{"formula": "monoclinic ZrO2", "case": "defect pair of F replacing O and Hf replacing Zr, charge 0, spin 1/2, on the O site with 3 Zr at a mean 2.09 Å, about C1 symmetry, nucleus: Zr with 7 O at 2.07 to 2.26 Å, 3.39 Å from the atom with the most spin", "xc": "r2SCAN on HSE06 geometries", "remark": "hardly checked against measurements for such a metal; much of the isotropic part may be the PAW potential's error; the isotropic part is numerically unsure by about 3 MHz; the orbital term is left out, and may be large; the isotropic part lacks core polarization; in a test radical the isotropic part was over 25% off the all-electron value", "isotropic ⁹¹Zr hyperfine coupling a [MHz]": -3.33}